Simulation summary

tetragonal Sn7GeS2Se4Te2 in I4mm; r²SCAN (remark: doubtful: it includes the strain energy of another functional's geometry); energy of mixing ΔE_mix (reference states: Sn4SSe2Te and Ge4SSe2Te, both in space group P4mm) 9.757 meV atom⁻¹